{"formula": "hexagonal ruthenium", "sg": "P6₃/mmc, hexagonal", "case": "(0001) cleavage through a layer of substitutional Li on Ru sites, Li areal density 3.95 nm⁻², i.e. 1 per 4 in-plane primitive cells, uncharged cell, interlayer spacing 2.13 Å at the cut", "xc": "r²SCAN+rVV10 on r²SCAN geometries", "remark": "the same calculation in r2SCAN missed its lab check", "segregation energy per Li atom from the bulk to the relaxed fracture surface (negative for an embrittler) [eV]": -1.42, "relative change in relaxed W_sep vs. the pure crystal [%]": -13.8}